Simulation summary

* Ga-substituted m-phase Hf₀.₅Zr₀.₅O₂ (P21/c) with a Ga cation fraction of 6.25% and a compensating O-vacancy fraction of 1.56%, stress-free, one quasi-random Hf15Zr15Ga2O63 cell: r2SCAN (remark: not checked against measurements) mean optical dielectric constant 4.63
* O_3≡Si• defect near the interface of SiO₂ on the polar faces of 4H-SiC, 4.6 Å into the amorphous SiO2 from interface 1, the Si face, (0001), of 4H-SiC against SiO2, total charge 0, reaction: Si-H + H2O → Si-OH + H2: RPBE (remark: one path at one site in one model; not checked against measurements) E_a (forward) 1.68 eV, reverse barrier 2.33 eV, ΔE_rxn -0.65 eV
* clean (111) surface of Ir, reaction NH3 → NH2* + H* (dissociative adsorption), 1.02 nm² cell: r2SCAN+rVV10 Bader charge of the reacting N atom at the transition state -1.01 e, Bader charge of the reacting H atom at the transition state 0.13 e
* gaseous MgCl(OH), name: chloro(hydroxo)magnesium: ωB97M-V//ωB97X-D3(BJ) O 2p character of the orbital vacated on vertical ionization 65 %, Cl 3p character of the orbital vacated on vertical ionization 34 %, rms radius of the hole orbital for vertical ionization 2.1 Å
* the reaction 2 Ru(chd)(CO)3(g) + 3 SiH2I2(g) → Ru2Si3(s) + 2 chd(g) + 6 CO(g) + 3 H2(g) + 3 I2(g), chd: 1,3-cyclohexadiene: optB88-vdW//rev-vdW-DF2 (remark: this method missed its lab check, putting depositions too far uphill) ΔE_elec of reaction 6.26 eV, ΔG at 200 °C with each gas at 1 bar 0.19 eV, ΔG at 300 °C with each gas at 1 bar -0.97 eV, ΔG at 400 °C with each gas at 1 bar -2.11 eV
* ferroelectric orthorhombic zirconium oxide, Ruᵢ defect: HSE06 (remark: this charge state isn't settled) nearest-neighbour distance d_NN of Ru (neighbour: O), charge +5 1.90 Å, nearest-neighbour distance d_NN of Ru (neighbour: O), charge +4 1.90 Å, nearest-neighbour distance d_NN of Ru (neighbour: O), charge +3 1.95 Å, nearest-neighbour distance d_NN of Ru (neighbour: O), charge +2 2.03 Å, nearest-neighbour distance d_NN of Ru (neighbour: O), charge 0 2.02 Å, nearest-neighbour distance d_NN of Ru (neighbour: O), charge -2 2.01 Å
* N_O with added F near the a-Al₂O₃/a-InGaZnO₄ interface, 0.2 Å into the amorphous InGaZnO4 from interface 1: HISS (remark: one site in one model; a metastable level in HSE06; the glass itself may hold the carrier; includes a wider rearrangement of the stack; the same calculation in HSE06 missed its lab check) thermodynamic charge-state transition energy (+2/+1) measured from the valence band top of amorphous InGaZnO₄ 2.85 eV
* low-density amorphous InGaZnO₄ (5.24 g/cm³), In atom (bonded to 5 O; to 6 O without the defect; 3.59 Å from the defect) at an O vacancy holding one H (charge +1; as H on metal; the missing O was bonded to 2 Ga and 1 Zn; nearest metals Ga at 1.8 Å, Ga at 2.1 Å, Zn at 2.7 Å, In at 3.6 Å and In at 3.9 Å): HSE06 on r2SCAN geometries (remark: such values missed their lab check, which had only other elements; a learned potential made the glass) C_Q(¹¹⁵In) -326 MHz
* amorphous Al₂O₃ with 7.2 OH per 100 Å² of surface, inhibitor layer of CF3COOH (bound by CF3COOH + OH* → C2O2F3* + H2O), 1.11 nm² cell: HSE06-D3(BJ)//r2SCAN+rVV10 (remark: r2SCAN+rVV10 missed its lab check on layers' densities and losses; one patch of a glass that a learned potential made; the slab has a lower form) reaction energy per additional molecule on increasing the coverage from 0 to 0.9 nm⁻² -0.95 eV, reaction energy per additional molecule on increasing the coverage from 0.9 to 1.8 nm⁻² -0.86 eV, reaction energy per additional molecule on increasing the coverage from 1.8 to 2.7 nm⁻² -0.33 eV, reaction energy per additional molecule on increasing the coverage from 2.7 to 3.6 nm⁻² -0.19 eV, reaction energy per additional molecule on increasing the coverage from 3.6 to 4.5 nm⁻² 0.25 eV
* bare MgO(100), O atom (in C2H3O2; bonded to C, and to Mg of the surface; accepting an H bond from O; one of 2 alike) of reacted acetic acid (split into C2H3O2 (on Mg) and H (on O)), coverage 0.71 per nm²: r2SCAN ΔSCF on r2SCAN+rVV10 geometries (remark: other products may be lower) O 1s core-level binding energy (CLBE, from the surface's pre-adsorption vacuum level, aligned to one measured peak) 536.05 eV, O 1s core-level shift with respect to the substrate line 2.18 eV, initial-state contribution to the substrate-referenced oxygen 1s binding-energy shift 1.43 eV, final-state contribution to the O 1s core-level shift relative to the substrate peak 0.75 eV
* substitutional S on one Al site 5.3 Å below the Al-terminated Al₃Ta(110) surface: rev-vdW-DF2 Δz of S from the topmost clean-surface atoms (positive outward) -5.32 Å, deviation of the sulfur atom from the regular lattice position 0.01 Å, r(S–nearest Al) 2.74 Å, r(S–nearest Ta) 2.79 Å, atoms-in-molecules (AIM) charge of sulfur -1.24 e, Δr_max (host atoms) 0.09 Å
* B3-type GaN with cation-site occupancies of 4.17% Ca and 4.17% Ti, stress-free, one quasi-random Ga44Ca2Ti2N48 cell: PBEsol (remark: not checked against measurements) ΔE relative to wurtzite 28.1 meV per formula unit
* pair of neutral Lu and Os atoms in vacuum, lowest electronic state found, relative to the separate atoms: scalar-relativistic LDA (remark: not checked against measurements) interaction energy at a separation of 1 Å 255.2 eV
* polar orthorhombic (Pca21) Hf₀.₅Zr₀.₅O₂ with La on 6.25% of the cation sites and compensating vacancies on 1.56% of the O sites, (001) film at -2% biaxial strain, one quasi-random Hf15Zr15La2O63 cell: r2SCAN+rVV10 effective coordination number around La 6.5, mean bond length around La 2.386 Å, effective coordination number around Hf 6.7, mean bond length around Hf 2.118 Å, effective coordination number around Zr 6.6, mean bond length around Zr 2.126 Å
* Ag_Ru in RuSi(110) (CsCl type, Ru/Si termination, depth 2.2 Å): rev-vdW-DF2 (remark: this method missed its lab check on pure metals) energy to replace one ruthenium atom with silver using the elemental solids as reservoirs 2.36 eV
* pair of neutral P and S atoms in vacuum, lowest electronic state found, the interaction energy over the bare nuclei's repulsion: scalar-relativistic r2SCAN (remark: not checked against measurements) Coulomb screening factor for atoms 0.4 Å apart 0.134, Coulomb screening factor for atoms 0.45 Å apart 0.110, Coulomb screening factor for atoms 0.5 Å apart 0.0899, Coulomb screening factor for atoms 0.6 Å apart 0.0627, Coulomb screening factor for atoms 0.7 Å apart 0.0457, Coulomb screening factor for atoms 0.8 Å apart 0.0345